m-HfO2, point defect Ir_{i}, spin state with total moment 2 μB for defect charge +5 and 1 μB for defect charge +4 by hybrid DFT (HSE06) (remark: an unsure charge correction; such values missed their lab check) => Franck–Condon shift dFC in charge state +5, from the geometry of charge state +4 0.86 eV, Huang–Rhys factor S for relaxation in charge state +5 from the geometry of charge state +4 22, ħΩ (charge +5, +5/+4 configuration coordinate) 30 meV, Franck–Condon shift dFC in charge state +4, from the geometry of charge state +5 0.93 eV, Huang–Rhys factor S for relaxation in charge state +4 from the geometry of charge state +5 24, ħΩ (charge +4, +5/+4 configuration coordinate) 31 meV
alpha-quartz SiO2 (space group P3_221), H_{i}-Ga_{Si} pair, spin state with total moment 0 μB for defect charge 0 and 1 μB for defect charge -1 by HISS (remark: it has rearranged away from the named sites; one charge is never the lowest (negative U); such values missed their lab check) => Franck–Condon shift dFC in charge state 0, from the geometry of charge state -1 3.00 eV
3C-SiC (space group F-43m), vacancy of Si, net spin 1 μB at charge +1 and 0 μB at charge 0 by hybrid DFT (HSE06) (remark: the same atoms are lower as another defect; may be a broken-symmetry spin state; the spin is unsure; such values missed their lab check) => Franck–Condon shift dFC in charge state +1, from the geometry of charge state 0 0.19 eV, Huang–Rhys factor S for relaxation in charge state +1 from the geometry of charge state 0 2.7, ħΩ (charge +1, +1/0 configuration coordinate) 53 meV, Franck–Condon shift dFC in charge state 0, from the geometry of charge state +1 0.25 eV, Huang–Rhys factor S for relaxation in charge state 0 from the geometry of charge state +1 3.4, ħΩ (charge 0, +1/0 configuration coordinate) 61 meV
beta-Si3N4, vanadium atom occupying a silicon lattice site, spin state with total moment 1 μB for defect charge 0 and 2 μB for defect charge -1 by DD-r²SCAN (remark: such values missed their lab check) => Franck–Condon shift dFC in charge state 0, from the geometry of charge state -1 0.83 eV, Huang–Rhys factor S for relaxation in charge state 0 from the geometry of charge state -1 10, ħΩ (charge 0, 0/-1 configuration coordinate) 73 meV, Franck–Condon shift dFC in charge state -1, from the geometry of charge state 0 0.85 eV, Huang–Rhys factor S for relaxation in charge state -1 from the geometry of charge state 0 11, ħΩ (charge -1, 0/-1 configuration coordinate) 71 meV